Simulation summary

Ruddlesden–Popper CdCl4Cs2 (space group I4/mmm), (100) face, 5.4 Å thick film
functional: DFT-HSE06
conduction band minimum below the vacuum level: 2.14 eV

ordered Ga0.2Al0.8As0.8Sb0.2 (space group R3m), (11-20) face, 8.2 Å thick film
functional: DFT-PBEsol
conduction band minimum below the vacuum level: 4.28 eV